First-principles data

a-SiO<sub>2</sub> with 2.1 OSiMe3/nm² and 2.1 OH/nm², surface Si atom (bonded to O and 2 C, and to C of the adsorbate; 1.8 Å below the adsorbate-free surface's top heavy atom) beside reacted CO (turned into C2H3O (with CH3 from the slab, on Si)), coverage 0.69 per nm² by PBEsol ΔSCF on r²SCAN+rVV10 geometries (remark: its lab check passed, but had no case like this; one small patch, and a learned potential made the glass; the surface is metastable, as it has a lower form; other products may be lower) => Si 2p3/2 core-level binding energy (CLBE, from the surface's pre-adsorption vacuum level, aligned to one measured peak) 105.74 eV, silicon 2p3/2 core-electron binding energy shift (ΔCEBE) from the same level in the substrate -2.38 eV
pristine wurtzite ZnO(10-10), Si atom (in C3H9Si; bonded to 3 C, and to O of the surface) of reacted SiMe3Cl (split into C3H9Si (on O) and Cl (on Zn)), coverage 0.75 per nm² by r²SCAN ΔSCF on r²SCAN+rVV10 geometries (remark: its lab check passed, but had no case like this; other products may be lower) => Si 2p3/2 core-level binding energy (CLBE, from the surface's pre-adsorption vacuum level, aligned to one measured peak) 106.12 eV
Si(100)-(2×1), with one F on each dimer atom, surface Si atom (bonded to 3 Si, and to N of the adsorbate; 1.4 Å below the adsorbate-free surface's top heavy atom) beside reacted ZrCp(NMe2)3 (split into C9H17FN2Zr (with F from the slab, on F) and C2H6N (on Si)), coverage 0.85 per nm² by HSE06 ΔSCF on r²SCAN+rVV10 geometries (remark: its lab check passed, but had no case like this; other products may be lower; less sure, as electrons probably drifted into a level that the hole pulls down) => Si 2p3/2 core-level binding energy (CLBE, from the surface's pre-adsorption vacuum level, aligned to one measured peak) 106.23 eV, silicon 2p3/2 core-electron binding energy shift (ΔCEBE) from the same level in the substrate 0.51 eV
bare m-ZrO<sub>2</sub>(-111) surface, Si atom (bonded to 4 H, and to O of the surface) of intact adsorbed SiH4, coverage 0.75 per nm² by PBEsol ΔSCF on r²SCAN+rVV10 geometries (remark: its lab check passed, but had no case like this; at best metastable, as a reacted form is lower) => Si 2p3/2 core-level binding energy (CLBE, from the surface's pre-adsorption vacuum level, aligned to one measured peak) 105.49 eV
β-Si<sub>3</sub>N<sub>4</sub> (0001) surface without adsorbates, surface Si atom (bonded to 3 N, and to As of the adsorbate; 0.3 Å below the adsorbate-free surface's top heavy atom) beside reacted AsH3 (split into AsH (on N and Si), H (on Si) and H (on N)), coverage 0.67 per nm² by r²SCAN ΔSCF on r²SCAN+rVV10 geometries (remark: its lab check passed, but had no case like this; the surface is metastable, as it has a lower form; other products may be lower) => Si 2p3/2 core-level binding energy (CLBE, from the surface's pre-adsorption vacuum level, aligned to one measured peak) 106.61 eV, silicon 2p3/2 core-electron binding energy shift (ΔCEBE) from the same level in the substrate -0.20 eV, initial-state contribution to the Si 2p3/2 core-level shift relative to the substrate peak 0.07 eV, screening component of the substrate-referenced silicon 2p3/2 binding-energy shift -0.27 eV
hydroxylated m-HfO<sub>2</sub>(-111) surface with terminal OH, bridging OH and H<sub>2</sub>O coverages of 2.3, 2.3 and 2.3 nm⁻², Si atom (in C4H13N2Si; bonded to H and 2 N, and to O of the surface) of the adsorbed product of the step O-H* + SiH(NMe2)3 → O-SiH(NMe2)2* + HNMe2, coverage 0.76 per nm² by r²SCAN ΔSCF on r²SCAN+rVV10 geometries (remark: its lab check passed, but had no case like this; the product may have lower forms) => Si 2p3/2 core-level binding energy (CLBE, from the surface's pre-adsorption vacuum level, aligned to one measured peak) 105.97 eV
buckled-dimer Si<sub>0.5</sub>Ge<sub>0.5</sub>(100)p(2×2) surface without adsorbates, surface Si atom (bonded to Si and 2 Ge, and to N of the adsorbate; 0.6 Å below the adsorbate-free surface's top heavy atom) beside intact adsorbed aniline, coverage 0.82 per nm² by r²SCAN ΔSCF on r²SCAN+rVV10 geometries (remark: one random arrangement of the alloy) => Si 2p3/2 core-level binding energy (CLBE, from the surface's pre-adsorption vacuum level, aligned to one measured peak) 104.84 eV, silicon 2p3/2 core-electron binding energy shift (ΔCEBE) from the same level in the substrate 0.63 eV, initial-state contribution to the Si 2p3/2 core-level shift relative to the substrate peak 0.50 eV, screening component of the substrate-referenced silicon 2p3/2 binding-energy shift 0.13 eV
bare C54-phase TiSi<sub>2</sub>(001), surface Si atom (bonded to 2 Si and 4 Ti, and to C of the adsorbate; 0.1 Å below the adsorbate-free surface's top heavy atom) beside intact adsorbed CF, coverage 0.64 per nm² by r²SCAN ΔSCF on r²SCAN+rVV10 geometries (remark: its lab check passed, but had no case like this; the thin slab distorts; the surface is metastable, as it has a lower form; at best metastable, as a reacted form is lower) => Si 2p3/2 BE (vs. E<sub>F</sub>, one-point calibration to experiment) 99.34 eV, silicon 2p3/2 core-electron binding energy shift (ΔCEBE) from the same level in the substrate 0.36 eV, initial-state contribution to the Si 2p3/2 core-level shift relative to the substrate peak 0.31 eV, screening component of the substrate-referenced silicon 2p3/2 binding-energy shift 0.05 eV